First-principles data

[r2SCAN meta-GGA] InMo₂N₃ (No. 194): cell volume per atom = 11.8 Å³ per atom
[r2SCAN+rVV10] YInTe₃ (No. 8): cell volume per atom = 35.3 Å³ per atom
[r2SCAN meta-GGA] La3Nb2Ge2 (P4/nmm): cell volume per atom = 26.3 Å³ per atom
[r2SCAN+rVV10] LaCu₃O₂(CO₃) (No. 31): cell volume per atom = 15.7 Å³ per atom